With r2SCAN+SOC, we obtain for Nb2Cu in I4/mcm a density of states within about 0.2 eV of the Fermi energy of 0.816 states/eV per atom.
With r2SCAN meta-GGA, we obtain for D019 WIr$_{3}$ a density of states within about 0.2 eV of the Fermi energy of 0.516 states/eV per atom.
With GGA-PBEsol, we obtain for a LaNiCu$_{2}$(11$\bar{2}$0) slab in R3m (film thickness 8.2 Å) a density of states within about 0.2 eV of the Fermi energy of 0.656 states/eV per atom.
Calculations on an In$_{8}$Se(1 0 0) slab in I4/mmm (film thickness 11.3 Å) with r2SCAN meta-GGA (remark: doubtful) yield a density of states within about 0.2 eV of the Fermi energy of 0.420 states/eV per atom.
With GGA-PBEsol, we obtain for a CaPd$_{2}$In$_{7}$(1 0 0) slab in I4/mmm (film thickness 4.6 Å) a density of states within about 0.2 eV of the Fermi energy of 0.699 states/eV per atom.
With HSE06 hybrid DFT, we obtain for the (100) surface of SrScHfPt2 in I-4m2 (4.5 Å film) a density of states within about 0.2 eV of the Fermi energy of 0.719 states/eV per atom.
With GGA-PBEsol, we obtain for a film with its surfaces parallel to the (001) planes of Cr$_{2}$Rh$_{5}$ (~10 Å thick ({11-23} of the parent hexagonal lattice)) a density of states within about 0.2 eV of the Fermi energy of 1.254 states/eV per atom, a near-E$_{F}$ spin polarization of 10.51 % and a maximum site-projected spin moment of 2.280 μB.
With GGA-PBEsol, we obtain for a ZrZn$_{3}$(0001) slab in P6$_{3}$/mmc (film thickness 8.6 Å) a density of states within about 0.2 eV of the Fermi energy of 0.540 states/eV per atom.
Calculations on the (010) surface of NbVSb4 in Cm (7.2 Å film) with HSE06 hybrid DFT yield a density of states within about 0.2 eV of the Fermi energy of 0.353 states/eV per atom.
Calculations on a (100) film of Ba3Al2GeSi (about 11 Å thick (on the ordered crystal's own axes), with Zn for the outermost Al) with BEEF-vdW yield a density of states within about 0.2 eV of the Fermi energy of 0.716 states/eV per atom.
With r2SCAN meta-GGA, we obtain for a VCr$_{2}$(0 1 0) slab in Cmcm (film thickness 12.2 Å) a density of states within about 0.2 eV of the Fermi energy of 0.755 states/eV per atom.
Calculations on ScGeSe in P4/nmm with GGA-PBEsol yield a density of states within about 0.2 eV of the Fermi energy of 0.409 states/eV per atom.
Calculations on a PtCu$_{2}$(11$\bar{2}$0) slab in P$\bar{3}$m1 (film thickness 6.7 Å) with r2SCAN meta-GGA yield a density of states within about 0.2 eV of the Fermi energy of 0.490 states/eV per atom.
With DFT-LDA, we obtain for a SrZn$_{2}$AlSi(1 0 0) slab in I4mm (film thickness 10.6 Å) a density of states within about 0.2 eV of the Fermi energy of 0.315 states/eV per atom.
With r2SCAN meta-GGA, we obtain for Ni$_{7}$Cu$_{2}$ in P$\bar{6}$2m a density of states within about 0.2 eV of the Fermi energy of 0.988 states/eV per atom, a near-E$_{F}$ spin polarization of -68.10 %, a Voigt–Reuss–Hill shear modulus of 67.01 GPa, a Hill-averaged Young's modulus of 180.4 GPa, a C$_{11}$ of 317.2 GPa and a C$_{12}$ of 158.3 GPa.
Calculations on a hexagonal Laves phase ZrV$_{2}$(10$\bar{1}$0) slab (film thickness 8.9 Å) with HSE06 hybrid DFT yield a density of states within about 0.2 eV of the Fermi energy of 1.003 states/eV per atom.
Calculations on the (110) surface of TaPt in P4/nmm (9.4 Å film) with HSE12s yield a density of states within about 0.2 eV of the Fermi energy of 0.651 states/eV per atom.
With GGA-PBEsol, we obtain for a Zr$_{8}$NO$_{2}$(10$\bar{1}$0) slab in P$\bar{3}$m1 (film thickness 17.5 Å) a density of states within about 0.2 eV of the Fermi energy of 0.831 states/eV per atom.
With HSE06 hybrid DFT, we obtain for a BaPd$_{2}$Au(11$\bar{2}$0) slab in R$\bar{3}$m (film thickness 11.6 Å) a density of states within about 0.2 eV of the Fermi energy of 0.291 states/eV per atom.
With rVV10, we obtain for PtTe$_{5}$ in P2/m a density of states within about 0.2 eV of the Fermi energy of 0.276 states/eV per atom.
Calculations on a Zn$_{2}$ZrGe$_{2}$(0 0 1) slab in Cmcm (film thickness 5.7 Å) with GGA-PBEsol (remark: doubtful) yield a density of states within about 0.2 eV of the Fermi energy of 0.531 states/eV per atom.
With HSE06 hybrid DFT, we obtain for a (010) film of FePd5 (about 11 Å thick) a density of states within about 0.2 eV of the Fermi energy of 0.446 states/eV per atom, a near-E$_{F}$ spin polarization of -67.43 % and a maximum site-projected spin moment of 3.844 μB.
Calculations on a VHfNbC$_{3}$(11$\bar{2}$0) slab in P3m1 (film thickness 4.7 Å) with HSE06 hybrid DFT yield a density of states within about 0.2 eV of the Fermi energy of 0.246 states/eV per atom.
With HSE06 hybrid DFT, we obtain for a Mn$_{2}$Hg$_{5}$(1 0 0) slab in P4/mbm (film thickness 14.6 Å) a density of states within about 0.2 eV of the Fermi energy of 0.343 states/eV per atom, a near-E$_{F}$ spin polarization of -25.38 % and a maximum site-projected spin moment of 4.526 μB.